[r2SCAN] wurtzite AlN with 33.3% Y on the cation sublattice, stress-free, Al32Y16N48 SQS supercell, one configuration, monodomain (remark: not checked against measurements): piezoelectric constant e33 = 2.04 C/m², piezoelectric constant e31 = -0.80 C/m², piezoelectric constant e15 = -0.41 C/m², substrate-clamped piezoelectric coefficient (e31,f) = -1.87 C/m²
[r2SCAN+rVV10] polar Pca2₁ ZrO2 containing Gd on 6.25% of cation sites together with compensating O-site vacancies on 1.56% of O sites, biaxially strained (-1%) (001) film, one Zr30Gd2O63 special quasi-random supercell, monodomain state, direction 1 the long axis and direction 3 the polar axis, with P measured from fluorite (remark: not checked against measurements; functionals disagree widely): piezoelectric constant e33 = -0.84 C/m²
[r2SCAN+rVV10] polar o-Hf0.5Zr0.5O2 co-doped on the cation sublattice with In (3.12%) and Ta (3.12%), zero external stress, one Hf15Zr15InTaO64 SQS supercell, one domain, index 1 for the long axis and 3 for the polar axis, pointing along P relative to fluorite (remark: not checked against measurements): piezoelectric constant e33 = -1.53 C/m², piezoelectric constant e31 = -1.77 C/m², piezoelectric constant e32 = -1.65 C/m², piezoelectric constant e15 = -0.26 C/m², piezoelectric constant e24 = 0.67 C/m²
[PBEsol] wurtzite-type GaN with zinc substituted on 16.7% and silicon on 16.7% of the cation sites, (0001) film, 0% biaxial strain, one Ga32Zn8Si8N48 SQS, single-domain (remark: not checked against measurements): piezoelectric constant e33 = 0.72 C/m², piezoelectric constant e31 = -0.42 C/m², piezoelectric constant e15 = -0.29 C/m², substrate-clamped piezoelectric coefficient (e31,f) = -0.60 C/m²
[HSE06] polar Pca2₁ HfO2 containing Ba on 3.12% of cation sites together with compensating O-site vacancies on 1.56% of O sites, zero external stress, one Hf31BaO63 SQS supercell, one domain, index 1 for the long axis and 3 for the polar axis, pointing along P relative to fluorite (remark: not checked against measurements): piezoelectric constant e33 = -1.31 C/m², piezoelectric constant e31 = -1.93 C/m², piezoelectric constant e32 = -1.58 C/m², piezoelectric constant e15 = -0.35 C/m², piezoelectric constant e24 = 0.44 C/m²
[PBEsol] wurtzite AlN with 33.3% La on the cation sublattice, (0001) film, -2% biaxial strain, one Al32La16N48 SQS, single-domain (remark: not checked against measurements): piezoelectric constant e33 = 0.88 C/m², piezoelectric constant e31 = -0.92 C/m², piezoelectric constant e15 = -0.90 C/m², substrate-clamped piezoelectric coefficient (e31,f) = -1.30 C/m²
[LDA] polar orthorhombic (Pca21) Hf0.5Zr0.5O2 with Ga on 6.25% of the cation sites and F on 3.12% of the anion sites, stress-free, one quasi-random Hf15Zr15Ga2O62F2 cell, single domain, axis 1 the long one and 3 along the polarization as counted from fluorite (remark: not checked against measurements): piezoelectric constant e33 = -1.65 C/m², piezoelectric constant e31 = -1.68 C/m², piezoelectric constant e32 = -1.58 C/m², piezoelectric constant e15 = -0.39 C/m², piezoelectric constant e24 = 0.77 C/m²
[r2SCAN+rVV10] wurtzite-type AlN with zinc substituted on 16.7% and zirconium on 16.7% of the cation sites, (0001) film, -2% biaxial strain, one Al32Zn8Zr8N48 SQS, single-domain (remark: not checked against measurements): piezoelectric constant e33 = 1.59 C/m², piezoelectric constant e31 = -0.77 C/m², piezoelectric constant e15 = -0.50 C/m², substrate-clamped piezoelectric coefficient (e31,f) = -1.42 C/m²
[LDA] wurtzite GaN with 33.3% Lu on the cation sublattice, (0001) film, -1% biaxial strain, one Ga32Lu16N48 SQS, single-domain (remark: not checked against measurements): piezoelectric constant e33 = 1.47 C/m², piezoelectric constant e31 = -0.59 C/m², piezoelectric constant e15 = -0.36 C/m², substrate-clamped piezoelectric coefficient (e31,f) = -1.37 C/m²
[HSE06] cation-deficient wurtzite Al0.75Sc0.25N with 6.25% of cation sites vacant to compensate Zr on 18.8% of cation sites, stress-free, Al24Sc12Zr9N48 SQS supercell, one configuration, monodomain (remark: not checked against measurements): piezoelectric constant e33 = 3.63 C/m², piezoelectric constant e31 = -0.75 C/m², piezoelectric constant e15 = -0.07 C/m², substrate-clamped piezoelectric coefficient (e31,f) = -3.57 C/m²
[LDA] polar o-ZrO2 co-doped on the cation sublattice with Sr (3.12%) and W (3.12%), zero external stress, one Zr30SrWO64 SQS supercell, one domain, index 1 for the long axis and 3 for the polar axis, pointing along P relative to fluorite (remark: not checked against measurements): piezoelectric constant e33 = -1.90 C/m², piezoelectric constant e31 = -1.53 C/m², piezoelectric constant e32 = -1.71 C/m², piezoelectric constant e15 = -0.19 C/m², piezoelectric constant e24 = 0.81 C/m²
[PBEsol] Ce-alloyed polar Pca2₁ ZrO2 with Ce on 18.8% of cation sites, zero external stress, one Zr26Ce6O64 SQS supercell, one domain, index 1 for the long axis and 3 for the polar axis, pointing along P relative to fluorite (remark: not checked against measurements): piezoelectric constant e33 = -1.27 C/m², piezoelectric constant e31 = -0.62 C/m², piezoelectric constant e32 = -1.33 C/m², piezoelectric constant e15 = -0.07 C/m², piezoelectric constant e24 = 0.82 C/m²
[PBEsol] wurtzite AlN with Zn on 12.5% of the cation sites and Zr on 12.5% of the cation sites, stress-free, one quasi-random Al36Zn6Zr6N48 cell, single domain (remark: not checked against measurements): piezoelectric constant e33 = 2.30 C/m², piezoelectric constant e31 = -0.80 C/m², piezoelectric constant e15 = -0.32 C/m², substrate-clamped piezoelectric coefficient (e31,f) = -1.89 C/m²
[HSE06] polar o-HfO2 co-doped on the cation sublattice with In (3.12%) and Nb (3.12%), zero external stress, one Hf30InNbO64 SQS supercell, one domain, index 1 for the long axis and 3 for the polar axis, pointing along P relative to fluorite (remark: not checked against measurements): piezoelectric constant e33 = -1.34 C/m², piezoelectric constant e31 = -2.13 C/m², piezoelectric constant e32 = -1.47 C/m², piezoelectric constant e15 = -0.35 C/m², piezoelectric constant e24 = 0.55 C/m²
[HSE06] wurtzite ZnS with 8.33% Mg on the cation sublattice, stress-free, Zn44Mg4S48 SQS supercell, one configuration, monodomain (remark: not checked against measurements): piezoelectric constant e33 = 0.20 C/m², piezoelectric constant e31 = -0.14 C/m², piezoelectric constant e15 = -0.11 C/m², substrate-clamped piezoelectric coefficient (e31,f) = -0.21 C/m²
[HSE06] Pca2_1 HfO2:La with 6.25% La on the cation sublattice and 1.56% compensating plus 1.56% uncompensated V_O on the O sublattice, zero external stress, one Hf30La2O62 SQS supercell, one domain, index 1 for the long axis and 3 for the polar axis, pointing along P relative to fluorite (remark: not checked against measurements): piezoelectric constant e33 = -1.44 C/m², piezoelectric constant e31 = -1.94 C/m², piezoelectric constant e32 = -1.53 C/m², piezoelectric constant e15 = -0.38 C/m², piezoelectric constant e24 = 0.46 C/m²